| crystal | space group | case | method | ionization potential [eV] |
|---|---|---|---|---|
| (100)-oriented RhSbSe surface | P213, no. 198 | - | r2SCAN | 5.01 |
| Mg2SeS | P-4m2 | (112) surface | r2SCAN | 6.45 |
| ScGeSe3 | P-31m | (0001) surface | r2SCAN+rVV10 | 6.36 |
| Zr8ON10 | R-3m | (0001) surface | r2SCAN | 5.90 |
| AgCd3Pd(PO4)3 | C2/c | (110) surface | r2SCAN+rVV10 | 5.15 |
| (100)-oriented KNb5O13 surface | Fmmm, no. 69 | - | r2SCAN | 6.27 |
| (110)-oriented SrGd2HfO6 surface | Cmc21, no. 36 | - | r2SCAN | 5.39 |
| LiTlBaMgCrO4(PO4)2 | P-3 | (0001) surface, no spin | r2SCAN+rVV10 | 9.21 |
| (010)-oriented Ba8Hf3Sb4O24 surface | Cmmm, no. 65 | - | r2SCAN | 5.01 |
| MgSb2O6 | P-31m | (0001) surface | r2SCAN | 7.43 |
| (110)-oriented Be4TeO7 surface | F-43m, no. 216 | - | r2SCAN | 7.93 |
| (010)-oriented In2GaN3 surface | Cm, no. 8 | - | r2SCAN | 5.24 |
| (001)-oriented Na2Ge2O5 surface | P21/c, no. 14 | - | r2SCAN | 5.42 |
| (0001)-oriented Gd2YO3ClF2 surface | P-3m1, no. 164 | - | r2SCAN+rVV10 | 8.45 |
| majindeite (Mg2Mo3O8) | - | (11-20) surface plane | r2SCAN | 5.83 |
| (130)-oriented Sr5As2Te2 surface | Cmcm, no. 63 | - | r2SCAN+rVV10 | 3.85 |